Crystal  System  Functional  Remark  Grafting energy per molecule from the vapour onto the ungrafted surface (favourable when negative) [eV]
bare Cu(111) surface  ordered monolayer of the amine C6H7N (R-NH2 → RNH2*, R = phenyl), surface density 3.64 molecules per nm², 1 in each cell  optB88-vdW on rev-vdW-DF2 geometries  not checked against measurements  -1.01